Calculated properties

formula  symmetry  method  result
YNiSiN  #129  MACE-MPA-0 (machine-learned potential)  shear modulus (Hill average) 57.25 GPa; Young's modulus (Hill average) 146.7 GPa; elastic constant C11 152.1 GPa; elastic constant C12 71.75 GPa; elastic constant C13 93.95 GPa; elastic constant C33 205.3 GPa
Pb4STeSe2  #11  GFN1-xTB (tight binding)  shear modulus (Hill average) 43.44 GPa; Young's modulus (Hill average) 113.5 GPa; highest zone-centre vibration of the computed cell 268.3 cm⁻¹; energy of mixing from Pb4SSe3 and Pb4STe3 in the R-3m structure -5.658 meV/atom; Poisson's ratio (Hill average) 0.307; longitudinal speed of sound in a polycrystal 4.136 km/s
V7W2Mo2  C2/m  PET-OMAD-S (machine-learned potential)  shear modulus (Hill average) 44.67 GPa; Young's modulus (Hill average) 124.9 GPa; Poisson's ratio (Hill average) 0.398; longitudinal speed of sound in a polycrystal 5.147 km/s; transverse speed of sound in a polycrystal 2.115 km/s; elastic Debye temperature 296.8 K
NaHf2ZrO6  #8  SevenNet-0 (machine-learned potential)  shear modulus (Hill average) 47.24 GPa; Young's modulus (Hill average) 117.6 GPa; highest zone-centre vibration of the computed cell 485.4 cm⁻¹; Poisson's ratio (Hill average) 0.244; longitudinal speed of sound in a polycrystal 4.380 km/s; transverse speed of sound in a polycrystal 2.547 km/s